First-principles data

Os₂Sc (P6₃/mmc) (r2SCAN-optimized geometry) was studied in r2SCAN + SOC + Boltzmann transport with a constant mean free path (remark: the same calculation in r2SCAN missed its lab check; a component's sign depends on the scattering that is assumed; so anisotropic that a polycrystal's value can lie far from the mean), where its ordinary weak-field Hall coefficient at 295 K (negative if electron-like) (field along a) equals 0.291 ×10⁻¹⁰ m³/C, its ordinary weak-field Hall coefficient at 295 K (negative if electron-like) (field along c) equals -0.643 ×10⁻¹⁰ m³/C and its ordinary weak-field Hall coefficient at 295 K (negative if electron-like) (averaged over directions) equals -0.020 ×10⁻¹⁰ m³/C.